Simulation summary

K2Co3S4 in #69 was studied in r²SCAN shifted to the HSE06 gap, where its theoretical absorption onset relative to the band gap equals 0.50 eV, its direct optical absorption onset E_onset at 10 μm⁻¹ equals 2.99 eV, its α at 589 nm (direct transitions only) equals 0.00 per μm and its η_max of an ideal 0.5 μm thick solar cell (direct transitions only) equals 5.0 %.
Within r2SCAN, ErYO2Te in P21/m is found to have an electron density-of-states effective mass of 1.1 m_e, an effective density of states at the conduction band edge at 300 K of 2.9e+19 cm^-3, a spacing of the two lowest CBs of 0.00 eV, a hole effective mass mh* of 0.57 m_e, a hole DOS mass mdh of 2.1 m_e and an effective density of states in the valence band at 300 K of 7.6e+19 cm^-3.
C7H5N in Pc was studied in r²SCAN+rVV10, where its electron occupation of the 2p subshell per carbon atom equals 2.8, its barycentre of the filled part of the C 2p band referenced to the valence band edge Ev equals -4.16 eV, its electron occupation of the 1s subshell per hydrogen atom equals 0.7, its barycentre of the filled part of the H 1s band referenced to the valence band edge Ev equals -5.86 eV, its electron occupation of the 2p subshell per nitrogen atom equals 3.6 and its barycentre of the filled part of the N 2p band referenced to the valence band edge Ev equals -3.21 eV.
As measured, CoSiO3 (Pbca) has a density of 4.222 g/cm³ (orthopyroxene). cobalt(II) metasilicate in #61 was studied in r²SCAN+U, where its energy above the convex hull equals 6 meV per atom and its volumetric mass density equals 4.21 g/cc.